Computed values

formula & case & theory & remark & result \\
\hline
clean Mo(110) & bis(ethylbenzene)molybdenum adsorbed on a full inhibitor layer of (dimethylamino)trimethylsilane (bound by SiMe3(NMe2) → SiC5H14N* + ½ H2; 2.0 per nm²), lateral cell area: 1.54 nm² & transition-state theory on r2SCAN+rVV10 & not checked against measurements; a structure isn't fully relaxed; with estimated vibrations & E$_{a}$(molecular desorption, 250 °C) in the Arrhenius rate law 0.64 eV; log10 of the pre-exponential factor for molecular desorption in s⁻¹ at 250 °C 18.4; log10(k$_{des}$/s⁻¹) for molecular desorption at 150 °C 10.8; log10(k$_{des}$/s⁻¹) for molecular desorption at 250 °C 12.3 \\
Co-segregated Cu(111)/Ti(0001) coincidence interface & A = 0.66 nm² per solute, coincidence lattice of 4:3 surface meshes, azimuthal rotation 30°, Ti strained by -0.6% and -0.6% & PBEsol & the same calculation in r2SCAN missed its lab check; an idealized interface, with no sites tried inside the Ti; the conductor would break within itself first & Rice-Wang ΔW$_{sep}$ per solute, solute retained on the cleaved Cu surface (< 0 embrittling) 0.63 eV \\